We ran RPBE//rev-vdW-DF2 on the rearrangement of Hf(NH3)Cl2* into Hf(HCl)(NH2)Cl* on the Hf/N termination of HfN(100) (remark: only an estimate, as no saddle converged) and found that its E_a from the adsorbed reactant is 1.63 eV.
We ran RPBE//rev-vdW-DF2 on SiHN(C(CH3)(NCH3))(CH3)* → SiN(C(CH3)(NCH3))(CH3)* + H* on the Co/Si-terminated CoSi2(110) surface and found that its E_a from the adsorbed reactant is 0.98 eV.
When CH3CH(CH3)OH* → CH3C(CH3)OH* + H* on Rh(111) precovered with 6.0 Cl/nm² (1.01 nm² cell) is calculated with r2SCAN+rVV10//rev-vdW-DF2 (remark: the same calculation in rev-vdW-DF2 missed its lab check on clean surfaces' barriers; the barrier may be too high, as the path starts above the reactants' lowest state; the barrier may be too low, as DFT didn't follow the whole path; the slab's lower magnetic state isn't used), the E_a from the adsorbed reactant is 1.17 eV.
We ran rev-vdW-DF2 on the conversion of Ni(CH3CH(CH3)NCHCHNC(CH3)CH3) to Ni plus CH3CH(CH3)NCHCHNC(CH3)CH3 (all adsorbed) on a Ni2Al3(10-11) slab terminated by Al atoms (remark: this method missed its lab check) and found that its E_a from the adsorbed reactant is 0.51 eV.
When the dissociation of adsorbed Ni(CH2CHCH) into adsorbed Ni and adsorbed CH2CHCH on the Al-terminated NiAl(100) surface is calculated with RPBE//rev-vdW-DF2, the E_a from the adsorbed reactant is 0.50 eV.
We ran r2SCAN+rVV10//rev-vdW-DF2 on the reaction SiHCl3* → SiCl3* + H* on Si-terminated Mo3Si(110) precovered with 8.9 Si per nm² (1.35 nm² cell) (remark: the same calculation in rev-vdW-DF2 missed its lab check on clean surfaces' barriers) and found that its E_a from the adsorbed reactant is 0.43 eV and its saddle-point energy with respect to the gaseous reactant is -0.04 eV.
We ran rev-vdW-DF2 on the reaction SiIOC(CH3)(CHC(CH3)(O))* → acac* + SiI* on Sc/Si-terminated ScSi(010) (axes c < a < b) (acac: acetylacetonate) (remark: this method missed its lab check; close to its periodic image, so may depend on the cell's size; the path may rise further; the barrier may be far too high, as the path may not begin at the reactant's lowest pose; only an estimate, as no saddle converged; further bonds break past the saddle) and found that its E_a from the adsorbed reactant is 0.89 eV.
We ran optB88-vdW//rev-vdW-DF2 on the reaction COH* → CO* + H* on Al/Ru-terminated RuAl(110) (remark: the same calculation in rev-vdW-DF2 missed its lab check) and found that its E_a from the adsorbed reactant is 0.89 eV.
When the reaction Zn(C2H5)2* → Zn(C2H5)* + C2H5* on Ir(111) precovered with 1.9 hfac per nm² (1.61 nm² cell, hfac: hexafluoroacetylacetonate) is calculated with optB88-vdW//rev-vdW-DF2 (remark: the same calculation in rev-vdW-DF2 missed its lab check on clean surfaces' barriers; further bonds break past the saddle; the top lies below the separated reactants or products), the E_a from the adsorbed reactant is -0.01 eV and the saddle-point energy with respect to the gaseous reactant is -1.90 eV.
We ran rev-vdW-DF2 on the reaction Si3H8* → SiH3SiH2* + SiH3* on Si-terminated TaSi2(10-12) precovered with 3.9 N(CH3)2 per nm² (1.53 nm² cell) (remark: this method missed its lab check on clean surfaces' barriers; an adsorbed state may be short-lived; it may split as it lands; the surface itself rearranges; the layer rearranges into a higher form than its reference, and a lower one may exist; only an estimate, as no saddle converged) and found that its E_a from the adsorbed reactant is 1.07 eV.
We ran optB88-vdW//rev-vdW-DF2 on the reaction CH3CH2I* → CH2CH2I* + H* on Ru(0001) precovered with 5.9 Cl per nm² (1.02 nm² cell) (remark: the same calculation in rev-vdW-DF2 missed its lab check on clean surfaces' barriers; the barrier may be too high, as the path starts above the reactants' lowest state) and found that its E_a from the adsorbed reactant is 1.21 eV and its E_a,rev (from separately adsorbed products) is 0.59 eV.
When the reaction Ta(NH3)Cp(CO)2* → TaCp(CO)2* + NH3* on N-terminated ε-TaN(10-11) is calculated with rev-vdW-DF2 (remark: this method missed its lab check; a bond is so stretched that an adsorbate may be little more than its pieces; a pose with a barely broken bond is lower; further bonds break past the saddle), the E_a from the adsorbed reactant is 0.50 eV.